Computed values

- SrCrF5 (P212121): r²SCAN+U shifted to the HSE06 gap direct optical absorption onset E_onset at 1 μm⁻¹ 5.85 eV, calculated onset energy in excess of the band gap E_g 0.04 eV, direct optical absorption onset E_onset at 10 μm⁻¹ 8.28 eV, optical absorption coefficient for vertical transitions at a wavelength of 589 nm 0.00 per μm, ideal solar cell efficiency η (thickness L = 0.5 μm, direct absorption) 0.0 %
- C₄H₈ClF₂NO₂ (P2₁/c): r²SCAN+rVV10 shifted to the HSE06 gap direct optical absorption onset E_onset at 1 μm⁻¹ 6.31 eV, calculated onset energy in excess of the band gap E_g 0.09 eV, direct optical absorption onset E_onset at 10 μm⁻¹ 7.90 eV, optical absorption coefficient for vertical transitions at a wavelength of 589 nm 0.00 per μm, ideal solar cell efficiency η (thickness L = 0.5 μm, direct absorption) 0.0 %
- NH4V(HPO3)2 (Cmc21): r²SCAN+U+rVV10 shifted to the HSE06 gap direct optical absorption onset E_onset at 1 μm⁻¹ 3.37 eV, calculated onset energy in excess of the band gap E_g 0.07 eV, direct optical absorption onset E_onset at 10 μm⁻¹ 5.28 eV, optical absorption coefficient for vertical transitions at a wavelength of 589 nm 0.00 per μm, ideal solar cell efficiency η (thickness L = 0.5 μm, direct absorption) 1.1 %
- C₁₅H₁₁NO₄ (P1̄): r²SCAN+rVV10 shifted to the HSE06 gap direct optical absorption onset E_onset at 1 μm⁻¹ 3.72 eV, calculated onset energy in excess of the band gap E_g 0.04 eV, direct optical absorption onset E_onset at 10 μm⁻¹ 4.70 eV, optical absorption coefficient for vertical transitions at a wavelength of 589 nm 0.00 per μm, ideal solar cell efficiency η (thickness L = 0.5 μm, direct absorption) 0.4 %